DFT results

## trigonal Se2 Te1 Zn3 (space group No. 157)
PET-OMAD-S (machine-learned potential) results
lowest optical phonon at the zone centre (negative if imaginary): 45.53 cm⁻¹

## hexagonal N8 Pb3 Si3 (space group No. 174), biaxially strained by -0.8% in the (0001) plane
HSE06 results
calculated band gap: 1.38 eV

## monoclinic Cd1 Cu2 S2 Se2 Sn1 (space group No. 7)
PBEsol results
volume: 22.3 Å³ per atom

## monoclinic Co2 Mn5 Ni5 (space group No. 12)
PBEsol results
remark: doubtful
volume: 10.9 Å³ per atom

## Mg3RuAu2 (space group P4/mmm)
PBEsol results
lowest optical phonon at the zone centre (negative if imaginary): 72.77 cm⁻¹

## tetragonal Co1 Pt2 (space group No. 139), biaxially strained by +2% in the (001) plane
PBEsol results
volume: 13.9 Å³ per atom

## orthorhombic Br1 I1 (space group No. 63), biaxially strained by -3% in the (001) plane
HSE06+D3 results
calculated band gap: 2.23 eV

## tetragonal C4 Ta4 W1 (space group No. 87)
PBEsol results
calculated band gap: 0.00 eV

## trigonal Lu1 O6 Sc2 Y1 (space group No. 164)
HSE06 results
calculated band gap: 4.86 eV

## PtAg3 (space group Pm-3m), +3.6% shear strain between [001] and [110]
HSE06 results
calculated band gap: 0.00 eV

## trigonal Au1 Pd1 S4 V2 (space group No. 149)
MS-B86bl results
density of states within about 0.4 eV of the Fermi level: 0.441 states/eV per atom

## tetragonal Al2 Ru3 Ti2 W1 (space group No. 99)
PBEsol results
lowest optical phonon at the zone centre (negative if imaginary): 83.53 cm⁻¹

## tetragonal Cu1 Ga1 Pd2 (space group No. 123), biaxially strained by +0.8% in the (001) plane
HSE06 results
density of states within about 0.2 eV of the Fermi level: 0.157 states/eV per atom
mean Fermi velocity: 7.502 10⁵ m/s
energy relative to the unstrained cell: 1.062 meV/atom
mean in-plane stress, positive in tension: 1.444 GPa

## YMn3Ga9 (space group C2/m), on the lattice of YMn3Al9
HISS results
magnetic moment: 0.74 μB per atom

## triclinic C<sub>10</sub>H<sub>4</sub>N<sub>2</sub>S<sub>2</sub> (space group No. 2), at p = 4 GPa
rVV10 results
hole mass (harmonic mean over directions): 1.195 m_e

## trigonal Mg7 Pb1 S6 Se2 (space group No. 156)
HSE06 results
calculated smallest direct gap: 2.537 eV